Simulation summary

DD-PBE0 on HSE06 geometries run on GaN, Be_Ga–F_i, q = -1, S = 1/2, approximate Cs symmetry finished: sum of Be atomic spin populations = 0.00 electrons, sum of F atomic spin populations = 0.11 electrons, sum of Ga atomic spin populations = 0.00 electrons, sum of N atomic spin populations = 0.89 electrons
DD-PBE0 on HSE06 geometries run on β-Ga2O3, Be_Ga–Mg_Ga, -1 charge state, spin-1/2, at Ga sites with 4 and 6 O neighbors at average distances of 1.84 and 2.00 Å respectively, near-C1 symmetry finished: sum of Be atomic spin populations = -0.01 electrons, sum of Ga atomic spin populations = -0.01 electrons, sum of Mg atomic spin populations = 0.00 electrons, sum of O atomic spin populations = 1.03 electrons